{"compound": "Y3Ru2Al9", "space_group": "Immm, no. 71", "method": "r2SCAN", "Y 4d partial density of states at the Fermi level per eV per Y atom": 0.58, "Ru 4d partial density of states at the Fermi level per eV per Ru atom": 0.88, "Al 3p partial density of states at the Fermi level per eV per Al atom": 0.25}
{"compound": "GaTa2V2Se8", "space_group": "Imm2, no. 44", "method": "r2SCAN", "energy above the hull (EAH) [meV/atom]": 0.0, "E_coh [eV atom⁻¹]": 4.66, "ρ_calc [g cm⁻³]": 6.80, "ΔHf (incl. SOC) [eV atom⁻¹]": -0.946}
{"compound": "SrCa2InO", "space_group": "P4/mmm", "method": "r²SCAN+rVV10", "In 5s orbital occupancy per atom": 1.6, "In 5s-band center vs. EF (occupied states) [eV]": -5.10, "In 5p orbital occupancy per atom": 3.6, "In 5p-band center vs. EF (occupied states) [eV]": -0.87, "O 2p orbital occupancy per atom": 5.4, "O 2p-band center vs. EF (occupied states) [eV]": -4.33}
{"compound": "ZrRhP", "space_group": "Pnma, no. 62", "method": "r2SCAN", "Zr-site Vzz [×10²¹ V/m²]": -3.70, "quadrupole asymmetry parameter for zirconium": 0.10, "unsigned quadrupole coupling constant (QCC) of Zr [MHz]": 15.8, "highest zero-field quadrupole resonance frequency of the Zr nuclei [MHz]": 4.72, "Rh-site Vzz [×10²¹ V/m²]": -1.11, "quadrupole asymmetry parameter for rhodium": 0.84}